Computed values

[PBEsol on r²SCAN geometries] Pd-site V in amorphous Pd80Si20, sample mean, one value per site (remark: not checked against measurements; a learned potential made the glass; only 2 sites gave a value; sites were chosen for an easy hop of the host's atom): barrier to hop into a neighbouring Pd vacancy = 0.34 eV